{"formula": "monoclinic Cs₂CO₃ (dicesium carbonate)", "sg": "No. 14", "xc": "r2SCAN meta-GGA", "cohesion energy [eV/atom]": 4.78}
{"formula": "cubic Ni₂SiO₄ (dinickel orthosilicate)", "sg": "No. 227", "xc": "r2SCAN meta-GGA", "cohesion energy [eV/atom]": 5.56}
{"formula": "triclinic WOF₄ (tungsten(VI) oxytetrafluoride)", "sg": "No. 2", "case": "at the r2SCAN+rVV10 geometry", "xc": "diffusion Monte Carlo", "cohesion energy [eV/atom]": 5.06}
{"formula": "orthorhombic ScGdS₃", "sg": "No. 62", "xc": "r2SCAN+rVV10", "cohesion energy [eV/atom]": 5.86}
{"formula": "monoclinic ICl (iodine(I) chloride)", "sg": "No. 14", "xc": "r2SCAN+rVV10", "cohesion energy [eV/atom]": 1.63}
{"formula": "Cs3As", "sg": "P63cm", "xc": "r2SCAN+rVV10", "cohesion energy [eV/atom]": 1.81}
{"formula": "B1 sodium iodide", "experimental value": "cohesive energy 518 kJ/mol (heats of formation)", "xc": "r2SCAN+rVV10", "cohesion energy [eV/atom]": 2.77}
{"formula": "tetragonal MnPb₂O₄", "sg": "No. 114", "xc": "r2SCAN+rVV10", "cohesion energy [eV/atom]": 4.67}
{"formula": "CsCl-type CsI", "sg": "Pm-3m", "experimental value": "cohesive energy 128.3 kcal/mol (298 K)", "xc": "r2SCAN+rVV10", "cohesion energy [eV/atom]": 2.92}
{"formula": "chalcopyrite zinc germanium diarsenide", "sg": "No. 122", "xc": "r2SCAN meta-GGA", "cohesion energy [eV/atom]": 2.99}
{"formula": "TlHgCl3", "sg": "Pnma", "xc": "r2SCAN meta-GGA", "cohesion energy [eV/atom]": 2.25}
{"formula": "cubic FeTi", "sg": "No. 221", "case": "r2SCAN-optimized structure", "xc": "RPA", "cohesion energy [eV/atom]": 4.76}
{"formula": "trigonal Cd₂EuP₂", "sg": "No. 164", "xc": "r2SCAN+rVV10", "cohesion energy [eV/atom]": 3.19}
{"formula": "chalcopyrite silver aluminium diselenide", "xc": "r2SCAN+rVV10", "cohesion energy [eV/atom]": 3.79}
{"formula": "tetragonal BiCuOSe (bismuth copper selenium oxide)", "sg": "No. 129", "xc": "r2SCAN+rVV10", "cohesion energy [eV/atom]": 3.82}
{"formula": "α-moly disilicide", "sg": "No. 139", "xc": "r2SCAN meta-GGA", "cohesion energy [eV/atom]": 5.45}